According to HSE06 on r²SCAN+rVV10 geometries, a freestanding (010)-oriented Hf0.5Zr0.5O2 thin film 2 cation layers thick, cut from the ferroelectric orthorhombic Pca2_1 phase (c as the polar axis, Hf and Zr alternating plane by plane, 2 O removed from each face of the 27 Å² slab cell with 2 F added for each one) (remark: not checked against measurements) has an energy of the crystal that it was cut from relative to the bulk monoclinic (P21/c) phase of 66.5 meV per cation.

At the r²SCAN on r²SCAN+rVV10 geometries level, a t-HfO2 (112) slab in vacuum (P42/nmc, 4 cation layers) (Miller indices referred to a 3.6 × 3.6 × 5.2 Å cell, clean surface) (remark: not checked against measurements) shows an energy of the crystal that it was cut from relative to the bulk monoclinic (P21/c) phase of 147.5 meV per cation.

At the LDA on r²SCAN+rVV10 geometries level, a freestanding (101)-oriented ZrO2 thin film 8 cation layers thick, cut from the ferroelectric orthorhombic Pca2_1 phase (peroxide-type oxygen adsorption on both sides, 3 O per side per 37 Å² cell, polar c-axis) (remark: not checked against measurements) shows an energy of the crystal that it was cut from relative to the bulk monoclinic (P21/c) phase of 40.1 meV per cation and a vacuum level at the polarization's positive face minus that at its negative face of -1.82 eV.